ωB97M-V//r²SCAN+rVV10 run on Si(100) 2×1 with both atoms of every dimer bearing one H, etch step (*Si)2(*SiH)SiH + H2O(g) + H2O(g) → (*Si)2SiH(OH) + *SiH2 + H2O(g) (H2O breaking the Si-Si dimer bond, with a second H2O as the proton's relay), 1.18 nm^2 surface supercell (remark: r2SCAN+rVV10 missed its lab check on barriers) finished: forward activation barrier starting from the adsorbed reactant = 1.29 eV, TS energy relative to separated reactants = 0.73 eV, backward barrier from the adsorbed product state = 1.90 eV
harmonic transition-state theory on rev-vdW-DF2 run on dissociation of adsorbed AlBr2I into adsorbed AlBr2 and I on the Al/Sc-terminated Al3Sc(111) surface (remark: this method missed its lab check on barriers; the saddle has no imaginary mode on a rigid slab) finished: log10(k1/s⁻¹), forward step, T = 200 °C = 11.4, log10(k1/s⁻¹), forward step, T = 300 °C = 11.6, log10(k1/s⁻¹), forward step, T = 400 °C = 11.7, log10 of the backward rate constant in site⁻¹ s⁻¹ at 300 °C and unit coverages = 10.2, log10 of the reactive sticking probability at 300 °C = 0.0
r²SCAN+SOC + Boltzmann transport with a constant mean free path run on Lu2NiSn6 (Cmmm), at the r2SCAN equilibrium geometry, lattice constants ordered a < c < b (remark: the same calculation in r2SCAN missed its lab check; a component's sign depends on the scattering that is assumed; so anisotropic that a polycrystal's value can lie far from the mean) finished: initial slope dρ_H/dB of the ordinary Hall resistivity for B ∥ a at 295 K (negative if electron-like) = 6.09 ×10⁻¹⁰ m³/C, weak-field ordinary Hall coefficient at 295 K with the magnetic field along the b axis = 1.88 ×10⁻¹⁰ m³/C, normal Hall coefficient at 295 K in a weak magnetic field parallel to c (negative for n-type conduction) = 4.02 ×10⁻¹⁰ m³/C, orientationally averaged weak-field ordinary Hall coefficient at 295 K = 4.00 ×10⁻¹⁰ m³/C
DFT-PBEsol run on Si-site vacancy at the Si-terminated surface of the FeB-type HfSi(110) slab, outermost atoms shifted to the lowest-energy configuration found without enlarging the as-cut cell (remark: not checked against measurements) finished: effective formation energy for the stoichiometric composition of the bulk at 300 °C, relative to that bulk = 0.47 eV
DFT-PBEsol run on indium arsenide, lithium on the indium site (Li_In), net charge -2 e (remark: the host's gap nearly or wholly closes in this functional) finished: onsite force constant Φii of the lithium atom along any direction = 3.5 eV/Å²
optB88-vdW//rev-vdW-DF2 run on CHNH2(ads) → CHNH(ads) + H(ads) on the Ru(0001) surface (remark: the same calculation in rev-vdW-DF2 missed its lab check) finished: activation energy from the adsorbed reactant = 1.08 eV
harmonic transition-state theory on r²SCAN+rVV10//rev-vdW-DF2 run on surface decomposition of CH3CH2CH2* to CH3CHCH2* + H* on the Al termination of RuAl(100) (remark: the same calculation in rev-vdW-DF2 missed its lab check on barriers) finished: log10(k1/s⁻¹), forward step, T = 200 °C = 2.1, log10(k1/s⁻¹), forward step, T = 300 °C = 4.0, log10(k1/s⁻¹), forward step, T = 400 °C = 5.3, log10 of the backward rate constant in site⁻¹ s⁻¹ at 300 °C and unit coverages = 9.6
r²SCAN-D4//PBE0-D3(BJ) run on the gas-phase reaction SiMe3(NEt2) + H2O → SiMe2(NEt2)(OH) + CH4 finished: reaction enthalpy at 298 K = -116.1 kJ/mol
HSE06 on r²SCAN+rVV10 geometries run on vacuum-separated HfO2 (001) slab containing 6 cation planes and constructed from the non-centrosymmetric orthorhombic structure (space group Pca2_1), bulk polarization along c, pristine surfaces, named by the polarization of the unrelaxed slab (remark: not checked against measurements) finished: E_rel of the parent crystal (reference: bulk monoclinic P21/c) = 72.4 meV per cation
r²SCAN+rVV10 run on O-covered Mo(110) (0.50 ML, threefold sites, 2×1), surface Mo atom (bonded to O and 10 Mo, and to O of the adsorbate; 1.2 Å below the adsorbate-free surface's top heavy atom; one of 2 alike) beside reacted MeSO3H (split into CH3O3S (on Mo) and H (on O)), areal coverage of 0.89 per square nanometer (remark: other products may be lower) finished: r(Mo-O) = 2.10 Å, Mo-Mo bond length (min) = 2.61 Å, length of the longest molybdenum–molybdenum bond = 3.21 Å, Mo–O bond length to the adsorbate = 2.31 Å
r²SCAN + defect scattering theory run on niobium trialuminide (I4/mmm), magnesium on the niobium site (Mg_Nb), TiAl3 prototype, Pearson symbol tI8 (remark: not checked against measurements; only the initial slope, as a whole at.% may add far less; may not be converged with the cell's size) finished: average residual resistivity per at.% over crystal directions, dilute limit = 145 μΩ cm per at.%, specific residual resistivity along the a axis (dilute limit) = 166 μΩ cm per at.%, c-axis residual resistivity per atomic percent in the dilute limit = 104 μΩ cm per at.%
PBE0-D3(BJ)//ωB97X-D3(BJ) run on gas-phase dissociative electron attachment e⁻ + OtBu → tBu + O⁻, parent molecule: tert-butoxyl radical (remark: not checked against measurements) finished: thermodynamic threshold energy at 0 K = 2.49 eV
scalar-relativistic PBE0 run on an isolated pair of neutral F and Te atoms, lowest electronic state found, classical scattering by the repulsive part of the potential, by centre-of-mass energy (remark: not checked against measurements) finished: transport cross-section σtr at E = 100 eV = 3.24 Å², transport cross-section σtr at E = 300 eV = 1.98 Å², transport cross-section σtr at E = 1000 eV = 0.966 Å², transport cross-section σtr at E = 3000 eV = 0.450 Å²
DD-r²SCAN + one-dimensional multiphonon theory with HSE06 coupling run on IGZO (P2/m), vacancy-hydrogen pair (Vac_O–H_i), cation-ordered structure, O site coordinated by 3 In + 1 Zn, average distance 2.12 Å, total magnetic moment 1 μB for q = +2 and 0 μB for q = +1, metastable configuration for q = +1 (remark: one charge is never the lowest (negative U); the pair isn't bound at some charges; one vibration describes it poorly; from an extrapolated curve; near or past the s-wave limit, so it only shows fast capture; such values missed their lab check badly, and real capture can be far faster) finished: σn (direct multiphonon, 300 K, q = +2) = 6.1e-12 cm²
DFT-PBEsol run on hydroxylated alpha-Al2O3 (0001) carrying 15.3 × 10¹⁴ bridging OH/cm², band of the bend of OH bonded to two Al (the 4th highest in wavenumber of 5 such; one mode per cell) at the reacting site after the step O-H* + MoCl5 → O-MoCl4* + HCl, supercell cross-section 1.4 nm² (remark: such values missed their lab check in r2SCAN+rVV10; the product may have lower forms) finished: harmonic normal-mode frequency = 822 cm-1
r²SCAN-D4//ωB97X-D3(BJ) run on reaction of SiH2Cl2 with CH3CH(CH3)OH to form SiH2ClOCH(CH3)2 and HCl in the gas phase finished: enthalpy of reaction at 298 K = -16.1 kJ/mol